Calculated properties

[r2SCAN] one additional H atom incorporated in an amorphous Ta2N matrix, avg. over cells, site of lowest energy (remark: a learned potential made the glass): distance from H to the nearest host atom = 1.95 Å, coordination number of H = 3
[r2SCAN] one additional H atom incorporated in an amorphous Mo2C matrix, avg. over cells, site of lowest energy (remark: a learned potential made the glass): distance from H to the nearest host atom = 1.89 Å, coordination number of H = 4.3
[r2SCAN] one additional H atom incorporated in an amorphous Pd80Si20 matrix, mean over cells, at the highest saddle of the easiest endless path (remark: a learned potential made the glass): distance from H to the nearest host atom = 1.71 Å, coordination number of H = 3
[r2SCAN] one additional H atom incorporated in an amorphous TaN matrix, avg. over cells, site of lowest energy (remark: a learned potential made the glass): distance from H to the nearest host atom = 1.88 Å, coordination number of H = 2.7